Simulation summary

Calculations on a free-standing (011) slab of polar orthorhombic (Pca21) ZrO$_2$ with 12 cation layers (P$_s$ along c, 1 × (OH⁻ on the + face, H⁺ on the − face) adsorbed per cell of area 38 Å²) with r²SCAN+rVV10 (remark: not checked against measurements) yield a mean bond length of oxygen with 2 cation neighbours on the negatively polarised face of 2.07 Å, a mean Bader charge on O atoms coordinated to 2 cations on the negatively poled surface of -1.31 e, a mean bond length of oxygen with 3 cation neighbours on the negatively polarised face of 2.13 Å, a mean Bader charge on O atoms coordinated to 3 cations on the negatively poled surface of -1.32 e, an average bond length of OH coordinated to 2 cations on the negatively polarized surface of 2.22 Å and an average Bader charge q$_B$ of OH bridging 2 cations on the negatively polarised face of -0.72 e.
Calculations on a free-standing (100) film of 6 cation layers cut from antipolar orthorhombic (Pbca) Hf0.5Zr0.5O2 (indexed on a 10.0 × 5.2 × 5.1 Å cell, Hf and Zr in alternate planes, 2×1 cell, bare) with r²SCAN+rVV10 (remark: not checked against measurements) yield a mean cation–O bond length for 2-coordinate O at the surface of 1.97 Å, a mean QTAIM charge of surface O with 2 nearest-neighbour cations of -1.22 e, a mean cation–O bond length for 3-coordinate O at the surface of 2.12 Å, a mean QTAIM charge of surface O with 3 nearest-neighbour cations of -1.35 e, a mean cation–O bond length for 4-coordinate O at the surface of 2.22 Å and a mean QTAIM charge of surface O with 4 nearest-neighbour cations of -1.37 e.
With r²SCAN+rVV10, we obtain for a free-standing (010) slab of polar orthorhombic (Pca21) HfO$_2$ with 6 cation layers (polar c direction, ε$_∥$ = -1.5% (biaxial), both faces bare) (remark: not checked against measurements) a mean cation–O bond length for 2-coordinate O at the surface of 2.02 Å, a mean QTAIM charge of surface O with 2 nearest-neighbour cations of -1.27 e, a mean cation–O bond length for 3-coordinate O at the surface of 2.07 Å, a mean QTAIM charge of surface O with 3 nearest-neighbour cations of -1.31 e, a mean cation–O bond length for 4-coordinate O at the surface of 2.19 Å and a mean QTAIM charge of surface O with 4 nearest-neighbour cations of -1.34 e.